According to GGA-PBEsol, Co2Ag2In3Al3 (Pm) has a theoretical band gap of 0.0 eV. In the lab, HfO2 (phase not stated) shows a band gap of 6.0 eV (gate oxide). At the GW (G0W0@PBEsol) level, rutile HfO2 (P42/mnm) shows a theoretical band gap of 5.6 eV. At the LDA level, monoclinic InGa2AlSb4 (Cm) (1.5 GPa) (remark: doubtful: so small a gap may close between the k-points) shows a theoretical band gap of 0.0 eV. According to r²SCAN, a sheet of WSe2 has a theoretical band gap of 0.0 eV. According to HSE06@PBE, hexagonal Na3As (P6_3/mmc) has a theoretical band gap of 0.7 eV. According to HSE06, Li4TiO4 (Cmcm) (+4.5% shear strain between [001] and [010]) has a theoretical band gap of 6.4 eV. At the HSE06@PBE level, trigonal PbCdS2 (P3m1) shows a theoretical band gap of 1.8 eV. At the PBE0@PBE level, tetragonal BaCdBiF (P4/nmm) (+2% [001] uniaxial strain, lateral dimensions fixed) shows a theoretical band gap of 1.5 eV. At the r²SCAN level, monoclinic AuIn2Sn2 (C2/c) (+2.4% [001] uniaxial strain) shows a theoretical band gap of 0.0 eV. At the LAK level, trigonal ZrMoN2 (P3m1) (shear strain of +3.38% between the [0001] and [1-100] directions) shows a theoretical band gap of 0.0 eV. When AgInSe2 (chalcopyrite, I-42d) is measured, the band gap is 1.23 eV. According to RPBE, tetragonal AgInSe2 (I4/mcm) has a theoretical band gap of 0.0 eV. According to GGA-PBEsol, a sheet of CuZnPCl has a theoretical band gap of 0.0 eV. According to PBE0, BiSbTe3 (R3m) has a theoretical band gap of 0.8 eV. At the LDA level, rhombohedral AgCu2Al (R3m) (6 GPa) shows a theoretical band gap of 0.0 eV. According to r²SCAN, LiTaRu2 (Fm-3m) (on the lattice of LiWRu2) has a theoretical band gap of 0.0 eV. According to GGA-PBE, trigonal Cd2Mn2SeTe3 (P3m1) (+1.5% [1-100] uniaxial strain, lateral dimensions fixed) has a theoretical band gap of 0.0 eV. According to GGA-PBE, cubic NbW7 (Im-3m) (using the NbAg7 cell parameters) has a theoretical band gap of 0.0 eV. According to GGA-PBEsol, cubic Cr6Cu2CN (Fm-3m) (+2.4% (111) biaxial strain) has a theoretical band gap of 0.0 eV. In the lab, MoO3 (Pnma) shows a band gap of 2.9 eV (crystalline). At the HSE06@PBE level, MoO3-II (P21/m) shows a theoretical band gap of 3.3 eV. According to HSE06, tetragonal InSi2TaO8 (I-4m2) has a theoretical band gap of 5.2 eV. At the GGA-PBEsol level, WNb6 (Fmmm) (-2.4% uniaxial strain along [100]) shows a theoretical band gap of 0.0 eV. At the HSE06@PBE level, HfSSe (P3m1) shows a theoretical band gap of 1.4 eV. According to GW (G0W0@PBEsol), monoclinic Pb2LaNbO6 (C2/m) has a theoretical band gap of 2.5 eV. At the HSE06+D3(BJ) level, CsAuCuCl3 (Ama2) shows a theoretical band gap of 2.4 eV.